At the PBEsol ΔSCF on r2SCAN+rVV10 geometries level, a surface Zn atom (bonded to 4 O; 1.1 Å below the adsorbate-free surface's top heavy atom) beside intact adsorbed WF6 on amorphous InGaZnO4 with 6.9 OH per nm² (coverage 0.86 per nm²) (remark: its lab check passed, but had no case like this; one small patch, and a learned potential made the glass; the surface is metastable, as it has a lower form; its calibration, in a metal, may not carry over; a bond of the surface opens) shows a core-level Zn 2p3/2 binding energy (from the vacuum level of the adsorbate-free surface, calibrated to one measured line) of 1026.76 eV.